[r²SCAN] Fr2Tl3Pb (C2/c): occupation n_6s per Tl atom = 1.6, thallium 6s band centre (filled states only, Fermi level at zero) = -5.81 eV, occupation n_6p per Tl atom = 1.8, thallium 6p band centre (filled states only, Fermi level at zero) = -2.21 eV, occupation n_6s per Pb atom = 1.7, lead 6s band centre (filled states only, Fermi level at zero) = -8.04 eV
[r²SCAN] Fe2RhIr6 (P-1): occupation n_3d per Fe atom = 6.5, iron 3d band centre (filled states only, Fermi level at zero) = -3.31 eV, occupation n_4d per Rh atom = 8.2, rhodium 4d band centre (filled states only, Fermi level at zero) = -3.30 eV, occupation n_5d per Ir atom = 7.9, iridium 5d band centre (filled states only, Fermi level at zero) = -3.87 eV
[r²SCAN] ScPt2In2 (Pmmn): occupation n_3d per Sc atom = 1.7, scandium 3d band centre (filled states only, Fermi level at zero) = -2.64 eV, occupation n_5d per Pt atom = 9.0, platinum 5d band centre (filled states only, Fermi level at zero) = -3.48 eV, occupation n_5s per In atom = 1.2, indium 5s band centre (filled states only, Fermi level at zero) = -5.95 eV
[r²SCAN] Cs2IF7 (C2/c): occupation n_5p per Cs atom = 6.0, cesium 5p band centre (filled states only, valence band top at zero) = -5.57 eV, occupation n_5p per I atom = 1.8, iodine 5p band centre (filled states only, valence band top at zero) = -6.31 eV, occupation n_2p per F atom = 5.6, fluorine 2p band centre (filled states only, valence band top at zero) = -2.75 eV
[r²SCAN] Mg5Au (Cmcm): occupation n_5d per Au atom = 9.8, gold 5d band centre (filled states only, Fermi level at zero) = -5.25 eV
[r²SCAN] Li4RhSnO6 (C2): occupation n_4d per Rh atom = 7.0, rhodium 4d band centre (filled states only, valence band top at zero) = -3.23 eV, occupation n_5s per Sn atom = 0.7, tin 5s band centre (filled states only, valence band top at zero) = -6.89 eV, occupation n_5p per Sn atom = 0.9, tin 5p band centre (filled states only, valence band top at zero) = -4.87 eV
[r²SCAN+rVV10] SrRhPdBi2 (P21/m): occupation n_6p per Bi atom = 3.5, bismuth 6p band centre (filled states only, Fermi level at zero) = -3.29 eV
[r²SCAN+rVV10] Os2O3F7 (P21/c): occupation n_5d per Os atom = 4.8, osmium 5d band centre (filled states only, valence band top at zero) = -5.93 eV, occupation n_2p per O atom = 4.4, oxygen 2p band centre (filled states only, valence band top at zero) = -3.96 eV, occupation n_2p per F atom = 5.5, fluorine 2p band centre (filled states only, valence band top at zero) = -4.28 eV
[r²SCAN+rVV10] Na4Ba2SrAs4 (Immm): occupation n_5p per Ba atom = 6.0, barium 5p band centre (filled states only, valence band top at zero) = -13.66 eV, occupation n_4s per As atom = 1.8, arsenic 4s band centre (filled states only, valence band top at zero) = -9.51 eV, occupation n_4p per As atom = 4.7, arsenic 4p band centre (filled states only, valence band top at zero) = -1.50 eV
[r²SCAN+U] CuZnPtO4 (Imma): occupation n_2p per O atom = 5.1, oxygen 2p band centre (filled states only, valence band top at zero) = -4.04 eV
[r²SCAN] La2MnN3 (P1): occupation n_2p per N atom = 4.0, nitrogen 2p band centre (filled states only, Fermi level at zero) = -3.29 eV
[r²SCAN] PbGdAgS3 (C2/m): occupation n_4d per Ag atom = 9.8, silver 4d band centre (filled states only, valence band top at zero) = -3.40 eV, occupation n_6s per Pb atom = 2.0, lead 6s band centre (filled states only, valence band top at zero) = -7.33 eV, occupation n_6p per Pb atom = 1.4, occupation n_5d per Gd atom = 1.8
[r²SCAN] Sc3Pd4Al (I4/mmm): occupation n_3d per Sc atom = 1.7, scandium 3d band centre (filled states only, Fermi level at zero) = -2.63 eV, occupation n_4d per Pd atom = 9.3, palladium 4d band centre (filled states only, Fermi level at zero) = -3.74 eV, occupation n_3p per Al atom = 2.5, aluminum 3p band centre (filled states only, Fermi level at zero) = -3.18 eV
[r²SCAN+U] Ca3V2Si3O12 (P-1): occupation n_3d per V atom = 3.1, vanadium 3d band centre (filled states only, valence band top at zero) = -2.44 eV, occupation n_3p per Si atom = 0.9, silicon 3p band centre (filled states only, valence band top at zero) = -6.04 eV, occupation n_2p per O atom = 5.2, oxygen 2p band centre (filled states only, valence band top at zero) = -4.38 eV
[r²SCAN] Li2YbGeOS3 (Cm): occupation n_4p per Ge atom = 1.3, germanium 4p band centre (filled states only, valence band top at zero) = -6.51 eV, occupation n_2p per O atom = 5.1, oxygen 2p band centre (filled states only, valence band top at zero) = -5.75 eV, occupation n_3p per S atom = 4.8, sulfur 3p band centre (filled states only, valence band top at zero) = -4.63 eV
[r²SCAN] MgAg8Au2 (C2/m): occupation n_4d per Ag atom = 9.9, silver 4d band centre (filled states only, Fermi level at zero) = -4.85 eV, occupation n_5d per Au atom = 9.8, gold 5d band centre (filled states only, Fermi level at zero) = -4.30 eV